| Compound | Symmetry | Method | Result |
|---|---|---|---|
| Y6Pd2In | Immm | DFT (r2SCAN) | interband imaginary permittivity ε″ at 0.5 eV 59; interband imaginary permittivity ε″ at 0.75 eV 46; interband imaginary permittivity ε″ at 1 eV 38; interband imaginary permittivity ε″ at 1.25 eV 32; interband imaginary permittivity ε″ at 1.5 eV 25; interband imaginary permittivity ε″ at 2 eV 16 |
| monoclinic yttrium scandium indium selenide Y2ScIn3Se6 | C2/m, No. 12 | r2SCAN+rVV10 shifted to the HSE06 gap | long-wavelength refractive index 3.00; high-frequency dielectric constant ε_∞ 8.97; refractive index at a wavelength of 589 nm 3.60; long-wavelength Δn 0.227; optical anisotropy Δn (589 nm) 0.541; threshold energy for direct absorption of 1 per micrometer 2.00 eV |
| orthorhombic SrTaO2N | Pmn2_1, No. 31 | r2SCAN shifted to the HSE06 gap | calculated absorption edge offset above E_g 0.22 eV; threshold energy for direct absorption of 10 per micrometer 3.64 eV; α at 589 nm (direct transitions only) 0.00 per μm; ideal solar conversion efficiency of a 0.5 micron thick PV cell without phonon-assisted absorption 13.7 % |
| tetragonal Sc5Co4Ru intermetallic | P4/mmm, No. 123 | DFT (r2SCAN) | enthalpy of formation -0.4 eV per atom |
| tetragonal NbOF3 | P-42_1m, No. 113 | r2SCAN+SOC | spin-orbit-induced spin splitting in the valence band 0.00 meV; conduction-electron spin splitting 0.00 meV |
| orthorhombic lead manganese oxide Pb2Mn2O5 | Pnma, No. 62 | r2SCAN+U shifted to the HSE06 gap | long-wavelength refractive index 2.60; high-frequency dielectric constant ε_∞ 6.78; refractive index at a wavelength of 589 nm 2.96; long-wavelength Δn 0.060; optical anisotropy Δn (589 nm) 0.052; threshold energy for direct absorption of 1 per micrometer 1.94 eV |
| orthorhombic La5PdSn2 intermetallic | Pbam, No. 55 | DFT (r2SCAN) | density of states at the Fermi level 0.75 per eV per atom |
| hexagonal strontium iridium indium germanide Sr3IrIn3Ge2 | P-62m, No. 189 | hybrid DFT (HSE06) | calculated energy gap 0.0 eV |
| triclinic Ca3SiO4Br2 | P-1, No. 2 | DFT (r2SCAN) | energy spacing of the two uppermost valence bands 0.01 eV |
| monoclinic calcium gold bismuth antimonide CaAu2BiSb | P2_1/m, No. 11 | r2SCAN+rVV10 | real part of the dielectric function at 633 nm 3.5; Im(ε) at 633 nm 22 |
| Zr2NiRuSb2 | I-42d | DFT (r2SCAN) | elastic shear modulus 73.3 GPa; E 187 GPa; Poisson's ratio 0.28; density ρ 8.11 g/cm^3; B 142 GPa; universal elastic anisotropy index 0.02 |
| cubic rubidium barium aluminum hydride RbBaAlH6 | F-43m, No. 216 | DFT (r2SCAN) | enthalpy of formation -0.4 eV per atom |